First-principles data

Tl2PbTcCl8 (P-1); HSE06; calculated band gap 2.30 eV